Q: What does r2SCAN give for rubidium-intercalated graphite (RbC8)?
A: The formation energy from the elements is -0.06 eV/atom.
Experiment gives it a formation enthalpy of -11.6 kcal/mol, or -0.0559 eV/atom (298 K).

Q: What does vdW-DF2 give for beta-AgI?
A: The formation energy from the elements is -0.32 eV/atom.
As measured, it has a formation enthalpy of -14.91 kcal/mol (iodargyrite, 298 K).